With LAK on r²SCAN geometries, we obtain for a Ga atom (bonded to 5 O at 1.89 to 2.29 Å) in amorphous In-Ga oxide (In:Ga = 1:5) (defect-free, quenched sample 8) (remark: such values missed their lab check; a learned potential made the glass) a ⁷¹Ga NMR quadrupolar coupling parameter C_Q of -14.6 MHz. With LAK on r²SCAN geometries, we obtain for a Ga atom (bonded to 4 O; to 5 O without the defect; 3.11 Å from the defect) at interstitial H (charge -1; as a hydroxyl; nearest metals Ga at 2.4 Å, Ga at 2.5 Å, Ga at 2.6 Å, Ga at 3.1 Å and Ga at 3.2 Å) in amorphous Ga-Zn mixed oxide with a molar Ga-to-Zn ratio of 5:1 (remark: such values missed their lab check; a learned potential made the glass; metals trap two of the electrons; includes a lasting rearrangement of the glass; the sign means little, as η is near 1) a ⁷¹Ga NMR quadrupolar coupling parameter C_Q of 23.0 MHz. Calculations on a Ga atom (bonded to 4 O at 1.80 to 1.94 Å) in amorphous Ga-Zn mixed oxide with a molar Ga-to-Zn ratio of 2:1 (melt-quench model no. 6, without defects) with r²SCAN with semicore states (remark: such values missed their lab check; a learned potential made the glass) yield a ⁷¹Ga NMR quadrupolar coupling parameter C_Q of 22.8 MHz. With LAK on r²SCAN geometries, we obtain for a Ga atom (bonded to 5 O; 3.92 Å from the defect) at interstitial H (charge -1; as a hydroxyl; nearest metals Ga at 2.5 Å, Zn at 2.7 Å, In at 2.7 Å, Ga at 3.0 Å and In at 3.0 Å) in amorphous In-Ga-Zn oxide (In:Ga:Zn = 1:4:1) (remark: such values missed their lab check; a learned potential made the glass; it may ionize in a larger cell; metals trap two of the electrons, and in HSE06 such forms are almost never as stable as charge +1; includes a lasting rearrangement of the glass) a ⁷¹Ga NMR quadrupolar coupling parameter C_Q of -19.0 MHz. Calculations on a Ga atom (with a share of the trapped electrons; neighbours O at 1.85, 1.85 and 1.94 Å; nearest metal Ga at 2.46 Å; 1.43 Å from the defect) at an O vacancy with one H 2.2 Å away (charge -1; as H on metal; the missing O was bonded to 2 Ga and 2 Zn; the metals nearest to the vacant site are Ga at 1.4 Å, Ga at 1.6 Å, Zn at 2.1 Å, Zn at 2.6 Å and Zn at 2.7 Å) in amorphous Ga-Zn mixed oxide with a molar Ga-to-Zn ratio of 1:1 with DFT (r2SCAN) (remark: such values missed their lab check; a learned potential made the glass; metals trap two of the electrons; the sign means little, as η is near 1) yield a ⁷¹Ga NMR quadrupolar coupling parameter C_Q of 16.2 MHz and a η (EFG) of 0.84. With LAK on r²SCAN geometries, we obtain for a Ga atom (bonded to 4 O; to 5 O without the defect; 3.06 Å from the defect) at interstitial H (charge -1; as H on metal; nearest metals In at 1.8 Å, In at 2.0 Å, Ga at 3.1 Å, Ga at 3.5 Å and Ga at 3.7 Å) in amorphous In-Ga mixed oxide with a molar In-to-Ga ratio of 1:1 (remark: such values missed their lab check; a learned potential made the glass; usually not the lowest form at this charge) a ⁷¹Ga NMR quadrupolar coupling parameter C_Q of -21.0 MHz. Calculations on a Ga atom (neighbours O at 1.83, 1.84 and 1.92 Å; H at 1.60 Å; nearest metal Ga at 3.06 Å; 1.6 Å from the defect) at an O vacancy holding two H (charge +2; as one H on metal and a hydroxyl; the missing O was bonded to 3 Ga; nearest metals Ga at 1.9 Å, Ga at 2.3 Å, Ga at 2.5 Å, Ga at 2.7 Å and Ga at 2.9 Å) in glassy Ga2O3 with DFT (r2SCAN) (remark: such values missed their lab check; a learned potential made the glass; the sign means little, as η is near 1) yield a ⁷¹Ga NMR quadrupolar coupling parameter C_Q of 22.5 MHz and a η (EFG) of 0.96.